formula	system	method	remark	result
α-cristobalite SiO<sub>2</sub>(101) surface with 4.9 single silanol groups per nm²	N atom (in C8H19MoN2; bonded to C and Mo; accepting an H bond from O; one of 2 alike) of the adsorbed product of the step O-Mo(NtBu)2(NMe2)* → O-MoH(NtBu)2* + MeN=CH2 (earlier: Mo(NtBu)2(NMe2)2 binds at O-H and loses NMe2 as HNMe2), adsorbed at a surface density of 0.61 × 10¹⁴ per cm²	HSE06 ΔSCF on r2SCAN+rVV10 geometries	its lab check passed, but had no case like this; the product may have lower forms	core-level N 1s binding energy (from the vacuum level of the adsorbate-free surface, calibrated to one measured line) 403.04 eV
β-Si<sub>3</sub>N<sub>4</sub>(0001) surface with 6.0 NH<sub>2</sub> and 6.0 NH groups per nm²	surface N atom (bonded to H and Si, and to Hf of the adsorbate; accepting an H bond from N; 0.1 Å above the adsorbate-free surface's top heavy atom) beside the adsorbed product of the step N-H* + Hf(NEt2)4 → N-Hf(NEt2)3* + HNEt2, adsorbed at a surface density of 0.67 × 10¹⁴ per cm²	HSE06 ΔSCF on r2SCAN+rVV10 geometries	its lab check passed, but had no case like this; the product may have lower forms	core-level N 1s binding energy (from the vacuum level of the adsorbate-free surface, calibrated to one measured line) 400.40 eV; core-level N 1s binding-energy shift (relative to the substrate's own line) -0.04 eV
Ru(0001) slab with H adatoms in threefold fcc sites at full monolayer coverage	N atom (in C11H24N3Zr, which has no bond to the surface; bonded to H, 2 C and Zr) of reacted ZrCp(NMe2)3 (turned into C11H24N3Zr (with H from the slab, with no bond to the surface)), adsorbed at a surface density of 0.99 × 10¹⁴ per cm²	r2SCAN ΔSCF on r2SCAN+rVV10 geometries	its lab check passed, but had no case like this; other products may be lower; the hole is probably overscreened in this small cell; a charge-transfer final state, so the main line may lie higher	core-level N 1s binding energy (from the Fermi level, calibrated to one measured line) 400.66 eV
(111) surface of iridium with 25% of its fcc hollows occupied by oxygen in a 2×2 superstructure	N atom (in C6H19N3Si; bonded to H, 2 C and Si) of reacted SiH(NMe2)3 (rearranged), adsorbed at a surface density of 0.98 × 10¹⁴ per cm²	PBEsol ΔSCF on r2SCAN+rVV10 geometries	its lab check passed, but had no case like this; other products may be lower; the hole is probably overscreened in this small cell	core-level N 1s binding energy (from the Fermi level, calibrated to one measured line) 400.83 eV
am-HfO<sub>2</sub> with a surface OH concentration of 6.7 per nm²	N atom (bonded to 2 C and Hf; accepting an H bond from O) of intact adsorbed HfCp(NMe2)3, adsorbed at a surface density of 0.84 × 10¹⁴ per cm²	r2SCAN ΔSCF on r2SCAN+rVV10 geometries	its lab check passed, but had no case like this; one small patch, and a learned potential made the glass; at best metastable, as a reacted form is lower; a bond of the surface opens	core-level N 1s binding energy (from the vacuum level of the adsorbate-free surface, calibrated to one measured line) 402.58 eV
am-Al<sub>2</sub>O<sub>3</sub> with a surface OH concentration of 7.2 per nm²	N atom (bonded to 2 N) of intact adsorbed benzotriazole, adsorbed at a surface density of 0.90 × 10¹⁴ per cm²	r2SCAN ΔSCF on r2SCAN+rVV10 geometries	its lab check passed, but had no case like this; one small patch, and a learned potential made the glass; the surface is metastable, as it has a lower form	core-level N 1s binding energy (from the vacuum level of the adsorbate-free surface, calibrated to one measured line) 406.14 eV
am-InGaZnO<sub>4</sub> with a surface OH concentration of 6.9 per nm²	N atom (bonded to 2 C and Zr; accepting an H bond from O) of intact adsorbed ZrCp(NMe2)3, adsorbed at a surface density of 0.86 × 10¹⁴ per cm²	HSE06 ΔSCF on r2SCAN+rVV10 geometries	its lab check passed, but had no case like this; one small patch, and a learned potential made the glass; the surface is metastable, as it has a lower form; at best metastable, as a reacted form is lower	core-level N 1s binding energy (from the vacuum level of the adsorbate-free surface, calibrated to one measured line) 402.64 eV
bare CoSi2(111), ending in a Si-Co-Si trilayer	N atom (bonded to O and Co, and to Si and Co of the surface) of intact adsorbed Co(CO)3(NO), coverage 0.91 per nm²	r2SCAN ΔSCF on r2SCAN+rVV10 geometries	its lab check passed, but had no case like this; at best metastable, as a reacted form is lower	core-level N 1s binding energy (from the Fermi level, calibrated to one measured line) 398.56 eV
AlN(10-10), with one F on each top Al and one H on each top N	-	r2SCAN ΔSCF on r2SCAN+rVV10 geometries	its lab check passed, but had no case like this	core-level N 1s binding energy (interior line, about 6 Å deep, from the vacuum level, calibrated to one measured line) 403.44 eV
bare Si(100), with buckled dimers (p(2×2))	N atom (in H8NSi3; bonded to 3 Si) of reacted trisilylamine (split into H8NSi3 (on Si) and H (on Si)), coverage 0.85 per nm²	r2SCAN ΔSCF on r2SCAN+rVV10 geometries	its lab check passed, but had no case like this; other products may be lower	core-level N 1s binding energy (from the vacuum level of the adsorbate-free surface, calibrated to one measured line) 403.33 eV
GaN(10-10) with one OH on each surface Ga atom and one H on each surface N atom	surface N atom (bonded to 4 Ga; 2.6 Å below the surface's top heavy atom; one of 6 alike)	PBEsol ΔSCF on r2SCAN+rVV10 geometries	its lab check passed, but had no case like this	core-level N 1s binding energy (from the vacuum level, calibrated to one measured line) 402.43 eV; core-level N 1s binding-energy shift (relative to the substrate's own line) 0.10 eV